Computed values

compound; symmetry; case; functional; remark; result; experiment
intermetallic Zr3Ru4Ga; R-3m; neutral antisite Ru on the Zr sublattice (8-fold site), calculated in a cell of 32 atoms; HSE06; -; electronic DOS in a window of about ±0.4 eV centered on the Fermi energy 0.374 states/eV per atom; -
As2Cs2Ga2O; C2/m; -; WC; -; hole effective mass (harmonic mean over directions) 1.427 m₀; -
intermetallic LaSc3Al8; P3m1; neutral antisite La on the Sc sublattice (next to 12 Al, 3 La and 1 Sc), 36-atom supercell, referenced to the pure elements; PET-OMAD-S (machine-learned potential); -; defect formation enthalpy ΔH_f -0.03 eV; -
barium cobalt boride (BaCo2B2); I4/mmm; -; LDA; -; electronic DOS in a window of about ±0.2 eV centered on the Fermi energy 0.380 states/eV per atom; -
Y2AuCuSi2; P-6m2; -; r2SCAN; -; enthalpy of formation -0.82 eV per atom; -
Mo4SSe2Te5; Cm; As atom occupying a Se lattice site (site 2 of 2), substitution level 1/4; r2SCAN+rVV10; -; substitution energy E_sub 1.31 eV; -
Bi2GeTe4; R-3m; Ag atom occupying a Bi lattice site, substitution level 1/8; LDA; -; "calculated largest spacing between adjacent energy levels near the Fermi level 0.536 eV; calculated energy separation between the highest filled and lowest empty states 0.000 eV"; undoped Bi2GeTe4 (R-3m): band gap = 0.18 eV
AsF6K; C2/m; (001)-oriented surface, 16.8 Å thick; LDA; -; electron affinity (EA) 4.31 eV; -
Mo2Ru4CuAl; R-3m; (11-20) surface, 4.3 Å film; SevenNet-l3i5 (machine-learned potential); -; surface energy per unit area 2.11 J/m2; -
ClHOTh; R-3m; neutral Cl vacancy defect, calculated in a cell of 32 atoms; optPBE-vdW; -; "total magnetization of the cell 0.999 Bohr magnetons; highest spin moment of any atom 0.112 Bohr magnetons"; -
intermetallic Mn2Fe10CoNi; Amm2; -; PBEsol; doubtful; mean Co–neighbor distance (12 nearest neighbors) 2.451 angstrom; -
intermetallic YScRhPt; P4mm; (110)-oriented surface, 7.0 Å thick; LDA; -; calculated VBM–CBM gap 0.00 eV; -
Ni2CuAl; Pmmm; -; PBEsol; -; "transverse wave speed c_T in a polycrystalline solid 3.093 km/s; elastic Debye temperature θ_D 460.8 K"; -
Al2As5BGa2; R3m; Ge atom occupying an Al lattice site (site 2 of 2), substitution level 1/8; PBEsol; -; calculated energy separation between the highest filled and lowest empty states 0.000 eV; -
As3S2; C2/m; -; rev-vdW-DF2; -; "unit-cell edge length a 6.368 angstrom; lattice constant b 3.670 angstrom; c 9.107 angstrom; theoretical density 4.728 g cm⁻³; ⟨d_NN⟩ 2.544 angstrom; mean S–neighbor distance (3 nearest neighbors) 2.582 angstrom"; -
Zr2AlN; R-3m; -; r2SCAN; -; electronic DOS in a window of about ±0.4 eV centered on the Fermi energy 0.375 states/eV per atom; -
platinum copper selenide (Pt4CuSe8); R-3m; P atom occupying a Se lattice site (3-fold site), substitution level 1/16; r2SCAN; -; substitution energy E_sub 0.65 eV; -
CTAS (Al3Ca3O14Si2Ta); -; neutral Ca vacancy defect, 46-atom supercell, referenced to the pure elements; SevenNet-0 (machine-learned potential); -; defect formation enthalpy ΔH_f 9.55 eV; -
zirconium niobium carbide (Zr4NbC4); -; (001)-oriented film, approximately 9 Å thick, indexed in the ordered unit cell, with Si on the outermost C sites; PBEsol; -; "⟨d_NN⟩ 2.307 angstrom; thickness between the outermost atoms 8.530 angstrom; substituent–host NN distance in the slab 2.489 angstrom"; -
tin fluoride (SnF3); Fm-3m; (001)-oriented surface, 4.3 Å thick; PBEsol; -; calculated direct gap E_g,dir 3.496 eV; -
barium oxide (Ba4O3); P-43m; -; N12; -; volume per atom 31.1 A^3/atom; -
intermetallic La2Ni2Au; Cmmm; -; HSE06; -; B_0 76 GPa; -
As4P3SY8; R-3m; Se atom occupying a P lattice site, substitution level 1/6; r2SCAN+SOC; doubtful: it includes the strain energy of another functional's geometry; substitution energy E_sub -0.66 eV; -
Rb2NbCl6; Fm-3m; S substituting for Cl, 1 in 24; r2SCAN; -; "unit-cell edge length a 10.08 angstrom; mean distance between the dopant and the closest atom 2.192 angstrom; change in cell volume per atom 0.439 %"; -